## gaseous TiMe⁺, cation of: methyltitanium
ωB97M-V//ωB97X-D3(BJ) results
spin multiplicity of the lowest electronic state: 3

## gaseous Mo(C2H4)(CO)3⁻, anion of: tricarbonyl(ethylene)molybdenum
ωB97M-V//ωB97X-D3(BJ) results
spin multiplicity of the lowest electronic state: 2

## gaseous CuCp(OH)⁺, cation of: (cyclopentadienyl)(hydroxo)copper
ωB97M-V//ωB97X-D3(BJ) results
spin multiplicity of the lowest electronic state: 3

## gaseous SiH(CH3)2
ωB97M-V//ωB97X-D3(BJ) results
spin multiplicity M of the ground electronic state: 2

## gaseous Pt(MeCp)⁻, rearranged, anion of: (methylcyclopentadienyl)platinum
ωB97M-V//ωB97X-D3(BJ) results
spin multiplicity of the lowest electronic state: 1

## gaseous CrOBr, name: bromooxochromium
ωB97M-V//ωB97X-D3(BJ) results
spin multiplicity of the lowest electronic state: 4

## gaseous TiF(NH2)⁺, cation of: amidofluorotitanium
ωB97M-V//ωB97X-D3(BJ) results
spin multiplicity of the lowest electronic state: 2

## gaseous ReCl4⁻, anion of: rhenium tetrachloride
ωB97M-V//ωB97X-D3(BJ) results
spin multiplicity of the lowest electronic state: 5

## gaseous WFCl2⁻, anion of: dichlorofluorotungsten
ωB97M-V//ωB97X-D3(BJ) results
remark: a ground state's spin is unsure
spin multiplicity of the lowest electronic state: 5

## gaseous SeI⁺, cation of: selenium monoiodide
ωB97M-V//ωB97X-D3(BJ) results
spin multiplicity of the lowest electronic state: 3

## gaseous ReH4⁺, cation of: rhenium tetrahydride
ωB97M-V//ωB97X-D3(BJ) results
spin multiplicity of the lowest electronic state: 3

## gaseous Cu(acac)2, acac: acetylacetonate
ωB97M-V//ωB97X-D3(BJ) results
spin multiplicity M of the ground electronic state: 2

## gaseous Si(NCO), name: (isocyanato)silicon
ωB97M-V//ωB97X-D3(BJ) results
spin multiplicity of the lowest electronic state: 2

## gaseous Fe(C2H4)(CO)3⁺, cation of: tricarbonyl(ethylene)iron
ωB97M-V//ωB97X-D3(BJ) results
remark: a ground state's spin is unsure
spin multiplicity of the lowest electronic state: 4

## gaseous CoI(CO)4
ωB97M-V//PBE0-D3(BJ) results
ground-state spin multiplicity, M = 2S + 1: 1

## gaseous RhOCl2, name: dichlorooxorhodium
ωB97M-V//ωB97X-D3(BJ) results
spin multiplicity of the lowest electronic state: 2